{"formula": "Lu₂O", "sg": "P3̄m1", "xc": "r²SCAN+rVV10", "remark": "doubtful: it includes the strain energy of another functional's geometry", "E_f [eV per atom]": -2.0}
{"formula": "PdPtCu₄Zn₆", "sg": "I4/mmm", "xc": "AM05", "density of states within about 0.4 eV of the Fermi energy [states/eV per atom]": 0.303}
{"formula": "Cu₂NiO₂", "sg": "C2/c", "case": "spiral magnetic structure, 90° turn angle", "xc": "LDA+U", "largest atomic spin magnetic moment [Bohr magnetons]": 1.517, "ΔE with respect to the FM-start solution [meV per Ni atom]": 2.771}
{"formula": "V", "sg": "Fm-3m", "xc": "DFT-PBEsol", "density of states within about 0.2 eV of the Fermi energy [states/eV per atom]": 1.699, "average Fermi velocity [10⁵ m/s]": 3.512, "energy relative to bcc [meV per atom]": 261.5}
{"formula": "zirconium pentatelluride (ZrTe₅)", "sg": "Cmcm", "xc": "rev-vdW-DF2", "V/N [Å3/atom]": 34}
{"formula": "silicon tetrafluoride (SiF₄)", "sg": "C2/c", "xc": "DD-r²SCANH", "theoretical bandgap energy [eV]": 15.4}
{"formula": "Nb3VO8F4", "sg": "Pmm2", "xc": "hybrid DFT (HSE06)", "density ρ [g/cm^3]": 3.812, "mean NN distance [Å]": 1.851, "unit-cell edge length a [Å]": 5.637, "unit-cell edge length b [Å]": 7.353, "length of lattice vector c [Å]": 5.608, "mean distance d_avg of the 6 nearest atoms from the V site [Å]": 1.954}
{"formula": "Ta₅S₈", "sg": "C2/m", "case": "at 6 GPa", "xc": "v2-sregTM", "density of states within about 0.4 eV of the Fermi energy [states/eV per atom]": 0.323}